DFT results

rutile TiO2, interstitial H atom, charge 0, spin 1/2, about C1 symmetry, nucleus: Ti with 6 O at 1.97 to 2.12 Å, with the most spin
functional: PBEsol on HSE06 geometries
remark: not checked against measurements
quadrupole coupling constant eQV_zz/h for titanium-47: 5.19 MHz